| compound | system | method | d_TS(C–C) of the breaking bond [Å] | abs(ν_imag) at the TS, rigid slab [cm-1] | net Bader charge on the adsorbate in the activated complex [e] | ZPE(TS) − ZPE(reactant state) [eV] |
|---|---|---|---|---|---|---|
| CHC* → CH* + C* on O-precovered Ru(0001) (3.9 O/nm²) | 1.02 nm² cell | rev-vdW-DF2 | 2.16 | 252 | -0.90 | -0.05 |